GGA-PBEsol run on KAgReBr3Cl3 (P1) finished: E_f = -0.83 eV per atom
GGA-PBEsol run on Co1 Cr1 Fe1 O4 (No. 74), H_{i}^{0} defect, 28-atom supercell, referenced to the pure elements (remark: not the ground state; doubtful) finished: defect formation energy = 0.83 eV
r²SCAN run on Ag1 Fe2 Pd6, (001) slab, slab thickness of about 8 Å, indexed in the ordered cell, Fe atoms nearest the surface replaced with Co finished: vacuum work function = 4.61 eV
GGA-PBEsol run on Au2 Cu5 Pd4 (No. 12), (100)-oriented surface, d_slab = 19.2 Å finished: vacuum work function = 4.81 eV
rev-vdW-DF2 run on Br1 F2 Na1 Sn1 (No. 11) (remark: doubtful) finished: hole eff. mass (directional harmonic avg.) = 1.408 m_0
rev-vdW-DF2 run on In1 S3 Si1 (No. 12), atomically thin sheet, 2L finished: electron affinity (EA) = 4.76 eV
SOGGA run on Au1 Na3 O2 (No. 136), (100)-oriented surface, d_slab = 9.7 Å finished: ionisation energy = 3.40 eV
HISS+SOC run on Ag1 La1 Y4 (No. 123), (110)-oriented surface, d_slab = 10.1 Å finished: D(E) averaged from about 0.2 eV below to about 0.2 eV above EF = 1.046 states/eV per atom